crystal; space group; system; measured; theory; remark; result
PbCd5S3Se3; Cm, monoclinic; -; -; HSE06; -; "computed widest gap in the density of states around EF 1.642 eV; computed occupied-unoccupied gap 1.642 eV"
Pt2GeSn; Pmmn, orthorhombic; -; -; HSE06; -; computed energy gap 0.00 eV
SrScAgSSe2(110) slab; Cmcm, orthorhombic; 3.8 Å thick film; -; r2SCAN+D3(BJ)-ATM; -; ionization energy 4.91 eV
CdCN2; R-3m, rhombohedral; substitutional Mn impurity at the Cd site (Mn_Cd), on 1 of 13 sublattice sites; -; LDA; doubtful: it includes the strain energy of another functional's geometry; ΔE_sub 0.41 eV
TiPtAu(110) slab; I4mm, tetragonal; 4.7 Å thick film; -; PBEsol; -; computed energy gap 0.00 eV
Pd6AuIn8(0001) slab; R-3, rhombohedral; 11.0 Å thick film; -; r2SCAN+SOC; doubtful; electronic DOS in a window of about ±0.2 eV centered on the Fermi energy 0.351 states/eV per atom
Ga3Al2Sb5; C2, monoclinic; -; Al0.4Ga0.6Sb (alloy, F-43m): band gap = 1.16 eV (300 K, cast ingot, p-type 8.6e17 to 2.8e18 cm-3, optical); rVV10; -; "computed widest gap in the density of states around EF 0.430 eV; computed occupied-unoccupied gap 0.430 eV"
Hf2MnB2; P4/mbm; Cu substituting for Mn, 1 in 6; -; HSE06; -; electronic DOS in a window of about ±0.4 eV centered on the Fermi energy 0.281 states/eV per atom
W3MoMn8; P3m1, trigonal; -; -; r2SCAN; -; electronic DOS in a window of about ±0.4 eV centered on the Fermi energy 1.212 states/eV per atom
Ga3BN3P; P3m1, trigonal; neutral B-on-P antisite defect (B_P), 32 atoms per supercell; -; HSE06; doubtful; "total spin magnetic moment of the cell 0.222 Bohr magnetons; maximum spin magnetic moment on a single atom 0.061 Bohr magnetons"
CaPd2PAs(100) slab; I4mm, tetragonal; 4.2 Å thick film; -; WC; -; computed energy gap 0.00 eV
Ba2MgPd4In3; P-4m2, tetragonal; neutral Mg-on-Pd antisite defect (Mg_Pd) (site 1 of 3), vs. pure elements, 30 atoms/cell; -; r2SCAN+D3(BJ); doubtful: it includes the strain energy of another functional's geometry; defect formation enthalpy ΔHf 1.05 eV
IrS2O8; C2/m, monoclinic; substitutional F impurity at the O site (F_O) (site 1 of 3), on 1 of 24 sublattice sites; -; r2SCAN+D3(BJ)-ATM; -; "computed widest gap in the density of states around EF 1.764 eV; computed occupied-unoccupied gap 0.000 eV"
Pt7Ni2; -; slab model of the (11-20) surface, roughly 7 Å in thickness, a {211} face of the cubic parent, outermost platinum substituted with palladium; -; HSEsol; -; computed energy gap 0.00 eV
MoPd2(0001) slab; R-3m, rhombohedral; 6.7 Å thick film; -; r2SCAN; -; electron work function 4.16 eV
Y2RuIr3Si4; P-4m2, tetragonal; substitutional Sn impurity at the Si site (Sn_Si) (site 2 of 3), on 1 of 16 sublattice sites; -; r2SCAN+SOC; doubtful: it includes the strain energy of another functional's geometry; ΔE_sub 1.65 eV
Ga4TeS3; Cm, monoclinic; -; -; HISS+SOC; -; computed min. direct gap 2.332 eV
GaTaO4; C2/m; -; -; PET-MAD-S 1.6+D3(BJ) (machine-learned potential); -; V/N 12.4 Å3/atom
Sc3Ir2NiSn3; P31m, trigonal; neutral Sc-on-Ir antisite defect (Sc_Ir), vs. pure elements, 27 atoms/cell; -; PET-OMat-S (machine-learned potential); -; defect formation enthalpy ΔHf 1.78 eV
Ta2Se9; P-1, triclinic; neutral Se vacancy (V_Se) (site 4 of 9), 44-atom cell, Ta-rich growth conditions; -; r2SCAN+D3(BJ); doubtful: the cell, or its vacuum, may be too small for this result; defect formation enthalpy ΔHf 0.06 eV
MnCo2InN; P2/m; Sn substituting for In, 1 in 6; -; r2SCAN; not the ground state; "a 3.886 Å; length of lattice vector b 3.886 Å; lattice parameter c 3.903 Å; mean dopant-site bond length (CN = 12) 2.739 Å; change in cell volume per atom -0.035 %"
cinnabar-type HgSe; -; substitutional Si impurity at the Se site (Si_Se), 8.33% Si-doped; undoped HgSe (F-43m): band gap = 0.0 eV (zero-gap material); HSE06+D3(BJ); doubtful; computed widest gap in the density of states around EF 0.508 eV
Cu8AgPd5In6Sn4; Pm; -; -; r2SCAN; -; "average bond length from Ag to its 10 closest atoms 2.860 Å; average bond length from Pd to its 10 closest atoms 2.818 Å"
Hf2W10Mo9C21; P3, trigonal; intermediate pair; -; r2SCAN+SOC; -; electronic DOS in a window of about ±0.4 eV centered on the Fermi energy 0.297 states/eV per atom
La2PdNi3Ga4; P-4m2; neutral Ga vacancy (site 2 of 3), 30-atom cell, from the pure elements; -; r2SCAN; -; defect formation enthalpy ΔHf 2.22 eV
GaAl2As3(10-10) slab; P6_3mc, hexagonal; 3.5 Å thick film; -; EV93; -; ionization energy 5.20 eV
Zr2Co2Sn; Cmmm; -; -; PET-OMat-S (machine-learned potential); -; bulk modulus B0 114 GPa
V3Sn; P4/mmm, tetragonal; substitutional Pb impurity at the Sn site (Pb_Sn), on 1 of 8 sublattice sites; -; r2SCAN+SOC; -; electronic DOS in a window of about ±0.4 eV centered on the Fermi energy 0.872 states/eV per atom
MgIn2Se2Te2; C2, monoclinic; -; -; HSE06; -; "polycrystalline shear modulus in the Voigt-Reuss-Hill approximation 14.30 GPa; isotropic Young's modulus in the Voigt–Reuss–Hill (VRH) scheme 36.20 GPa; ν_VRH 0.266; aggregate compressional wave velocity VP 3.041 km/s; shear sound speed (polycrystalline) 1.718 km/s; elastic Debye temperature θD 178.0 K"
HfCrSi(010) slab; Pnma, orthorhombic; 6.8 Å thick film; -; optB86b-vdW; doubtful: it includes the strain energy of another functional's geometry; E_surf 2.74 J/m²
zinc-blende AlAs; F-43m; neutral Al vacancy, 54-atom cell; -; r2SCAN; -; "average nearest-neighbor outward relaxation at the defect site -0.041 Å; maximum displacement of a host atom from its unrelaxed position 0.041 Å"
LaPtGe3; I4mm, tetragonal; -; -; HISS; -; computed energy gap 0.00 eV